[DFT (r2SCAN)] Rb2Al2O(AsO4)2 (P-1): absolute value of eQV_zz/h at the aluminum nucleus = 8.64 MHz, highest zero-field quadrupole resonance frequency of the Al nuclei = 2.59 MHz, EFG Vzz (As) = -10.6 ×10²¹ V/m², arsenic electric field gradient (EFG) asymmetry parameter = 0.10, absolute value of eQV_zz/h at the arsenic nucleus = 80.1 MHz, highest zero-field quadrupole resonance frequency of the As nuclei = 40.1 MHz